r2SCAN run on Ag2TeO4 (silver tellurate) in Fd-3m, cubic finished: density = 6.55 g/cm³, energy above competing phases = 110 meV/atom, cohesive energy = 3.34 eV/atom, states at Fermi level = 0.02 per eV per atom